## HfMgS3 (P4mm, No. 99)
HSE06@PBE results
theoretical VBM–CBM gap: 1.81 eV

## NaLiNb2O6 (R3)
mBJ results
theoretical VBM–CBM gap: 3.91 eV